## aqueous [MoOCl2(OH)(H2O)2], octahedral, doublet
B3LYP-D4/C-PCM with 12 explicit outer waters results
average Mo–Cl bond length: 2.424 angstrom
d_avg(Mo=O): 1.673 angstrom
average Mo–O distance to the hydroxo ligands: 1.946 angstrom
average Mo–O_w bond distance: 2.226 angstrom
number of H-bonds donated to outer-shell waters: 5
n_HB accepted from outer-shell waters: 4

## [MoCl5(H2O)](aq), S = 1/2 state in an octahedral environment
B3LYP-D4/C-PCM with 12 explicit outer waters results
remark: a species often fell apart among outer waters
average Mo–Cl bond length: 2.341 angstrom
average Mo–O_w bond distance: 2.009 angstrom
number of H-bonds donated to outer-shell waters: 2
n_HB accepted from outer-shell waters: 1

## [MoCl2(OH)4]²⁻ dianion in the aqueous phase, triplet state, octahedral geometry
B3LYP-D4/C-PCM with 12 explicit outer waters results
average Mo–Cl bond length: 2.482 angstrom
average Mo–O distance to the hydroxo ligands: 2.012 angstrom
number of H-bonds donated to outer-shell waters: 3
n_HB accepted from outer-shell waters: 10